According to r²SCAN-L, K2NaTa3O9 in P-3m1 (remark: doubtful) has a harmonic average of the effective mass of holes over crystal directions of 1.600 m_e. At the mTASK level, Zr$_3$MgSr$_2$N$_6$ in C2/m, No. 12 shows a harmonic average of the effective mass of holes over crystal directions of 0.440 m_e. At the r²SCAN+rVV10 level, Fe$_3$Ru$_3$Ti$_2$HfGe$_3$ in Imm2, No. 44 shows a harmonic average of the effective mass of holes over crystal directions of 0.233 m_e and a formation energy referenced to the F-43m phases of TiRuFeGe and HfRuFeGe of 7.156 meV/atom. At the DFT-LDA level, IrSbP in P2$_1$/c, No. 14 (remark: doubtful) shows a harmonic average of the effective mass of holes over crystal directions of 0.442 m_e. At the TPSS level, AuInI$_2$ in C2/m, No. 12 shows a harmonic average of the effective mass of holes over crystal directions of 0.272 m_e. At the r2SCAN meta-GGA level, Ba$_3$S$_2$Se in P-3m1, No. 164 shows a harmonic average of the effective mass of holes over crystal directions of 0.675 m_e. At the r2SCAN meta-GGA level, ZrBi$_2$O$_5$ in Cmc2$_1$, No. 36 shows a harmonic average of the effective mass of holes over crystal directions of 2.440 m_e, an arithmetic mean of the Voigt and Reuss shear moduli of 30.98 GPa, a Hill Young's modulus E$_H$ of 69.71 GPa, a ν$_{VRH}$ of 0.125 and an aggregate compressional wave velocity V$_P$ of 3.140 km s⁻¹. At the r2SCAN meta-GGA level, Ba$_3$SSe$_2$ in P-3m1, No. 164 shows a harmonic average of the effective mass of holes over crystal directions of 0.571 m_e, an arithmetic mean of the Voigt and Reuss shear moduli of 23.82 GPa, a Hill Young's modulus E$_H$ of 59.81 GPa, an elastic stiffness c11 of 70.63 GPa and an elastic stiffness c12 of 22.47 GPa. At the DFT-LDA level, Cs2Sn2O3 in R-3m shows a harmonic average of the effective mass of holes over crystal directions of 0.168 m_e, an arithmetic mean of the Voigt and Reuss shear moduli of 20.86 GPa, a Hill Young's modulus E$_H$ of 50.95 GPa, an elastic stiffness c11 of 89.86 GPa and an elastic stiffness c12 of 25.21 GPa. According to r2SCAN meta-GGA, AlGeP in P3m1 has a harmonic average of the effective mass of holes over crystal directions of 0.181 m_e. At the r2SCAN meta-GGA level, Zn$_5$Se$_3$STe in Cm, No. 8 shows a harmonic average of the effective mass of holes over crystal directions of 0.440 m_e, an arithmetic mean of the Voigt and Reuss shear moduli of 29.97 GPa, a Hill Young's modulus E$_H$ of 77.69 GPa, a largest normal-mode wavenumber at the simulation cell's Brillouin-zone center of 306.1 cm-1, a formation energy referenced to the Imm2 phases of Zn$_5$Se$_4$Te and Zn$_5$S$_4$Te of 3.116 meV/atom and a ν$_{VRH}$ of 0.296. At the DFT (PBEsol) level, Li$_2$GeSe$_3$ in Imm2, No. 44 shows a harmonic average of the effective mass of holes over crystal directions of 0.904 m_e. At the r²SCAN+D3(BJ) level, SrHOI in P6$_3$mc, No. 186 shows a harmonic average of the effective mass of holes over crystal directions of 0.873 m_e. According to rVV10, AlPGeS in P3m1 has a harmonic average of the effective mass of holes over crystal directions of 0.367 m_e, an arithmetic mean of the Voigt and Reuss shear moduli of 22.74 GPa, a Hill Young's modulus E$_H$ of 56.78 GPa, an elastic stiffness c11 of 124.2 GPa and an elastic stiffness c12 of 28.26 GPa. At the SCAN level, Sn4S7Se in R3m (remark: doubtful) shows a harmonic average of the effective mass of holes over crystal directions of 1.010 m_e. According to r2SCAN meta-GGA, NbZnLaSrO$_6$ in P1, No. 1 (remark: doubtful) has a harmonic average of the effective mass of holes over crystal directions of 0.752 m_e, an arithmetic mean of the Voigt and Reuss shear moduli of 59.52 GPa, a Hill Young's modulus E$_H$ of 158.2 GPa, a ν$_{VRH}$ of 0.330 and an aggregate compressional wave velocity V$_P$ of 6.123 km s⁻¹. According to LMBJ, Zn$_2$HgTe$_3$ in C222$_1$, No. 20 has a harmonic average of the effective mass of holes over crystal directions of 0.286 m_e. At the OFR2 level, Rb$_2$P$_3$N$_3$ in Fmmm, No. 69 (remark: doubtful) shows a harmonic average of the effective mass of holes over crystal directions of 0.482 m_e. At the HLE16 level, Cs$_4$SeTe in R-3m, No. 166 (remark: doubtful) shows a harmonic average of the effective mass of holes over crystal directions of 4.168 m_e. According to PBEsol+SOC, AgYTeSe in Cmm2, No. 35 has a harmonic average of the effective mass of holes over crystal directions of 0.465 m_e. According to WC, ZnAu$_2$Cl$_4$ in I-4, No. 82 has a harmonic average of the effective mass of holes over crystal directions of 1.898 m_e. At the DFT (PBEsol) level, Ti4Ni4In2SbAs in I-4 shows a harmonic average of the effective mass of holes over crystal directions of 0.950 m_e, an arithmetic mean of the Voigt and Reuss shear moduli of 73.14 GPa, a Hill Young's modulus E$_H$ of 186.9 GPa, an elastic stiffness c11 of 242.1 GPa and an elastic stiffness c12 of 86.94 GPa. According to SCAN+rVV10, KRbO$_2$ in C2/c, No. 15 (remark: doubtful) has a harmonic average of the effective mass of holes over crystal directions of 7.503 m_e. According to DFT (PBEsol), ZnCaSiTe$_4$ in I-4, No. 82 has a harmonic average of the effective mass of holes over crystal directions of 1.312 m_e, an arithmetic mean of the Voigt and Reuss shear moduli of 6.33 GPa, a Hill Young's modulus E$_H$ of 16.99 GPa, a largest normal-mode wavenumber at the simulation cell's Brillouin-zone center of 367.4 cm-1, a ν$_{VRH}$ of 0.342 and an aggregate compressional wave velocity V$_P$ of 2.356 km s⁻¹. At the mBEEF level, PdLiCsO$_2$ in C2/m, No. 12 (remark: doubtful) shows a harmonic average of the effective mass of holes over crystal directions of 2.372 m_e. According to mBJ, Ga$_3$In$_3$Sc$_2$N$_8$ in P3m1, No. 156 has a harmonic average of the effective mass of holes over crystal directions of 0.676 m_e. At the DFT-LDA level, YHOSe in P2$_1$/m, No. 11 (remark: doubtful) shows a harmonic average of the effective mass of holes over crystal directions of 0.793 m_e. At the DFT-LDA level, PdKCsGe₂ in P-6m2, no. 187 (remark: doubtful) shows a harmonic average of the effective mass of holes over crystal directions of 0.616 m_e. At the mBJ level, half-Heusler IrTaGe shows a harmonic average of the effective mass of holes over crystal directions of 0.679 m_e. At the TASK level, Bi$_2$ZnSrCs$_2$ in P-4m2, No. 115 shows a harmonic average of the effective mass of holes over crystal directions of 0.686 m_e. At the r2SCAN meta-GGA level, GaAl4BAs6 in Cm shows a harmonic average of the effective mass of holes over crystal directions of 0.248 m_e. At the r2SCAN meta-GGA level, CaTlSbBr2Cl4 in C2 shows a harmonic average of the effective mass of holes over crystal directions of 1.725 m_e, a largest normal-mode wavenumber at the simulation cell's Brillouin-zone center of 239.7 cm-1 and a formation energy referenced to the P312 phases of CaTlSbCl$_6$ and CaTlSbBr$_6$ of -0.987 meV/atom.